Simulation summary

GeLi₂SSe₃Sn (Cm, No. 8), biaxial ε_∥ = +1.6%, (100) plane by SevenNet-0 (machine-learned potential) -> energy relative to the unstrained cell 1.782 meV/atom, mean in-plane stress, positive in tension 0.733 GPa